Calculated properties

monoclinic Mn4Pt3Co (C2/m, no. 12) by DFT-PBEsol (remark: not the ground state) -> net magnetic moment μ 2.0 Bohr magnetons per atom
HfO3 (Cmcm), -1% biaxial strain in the (010) plane by MS0 -> theoretical smallest valence-to-conduction band gap at the same k-point 4.309 eV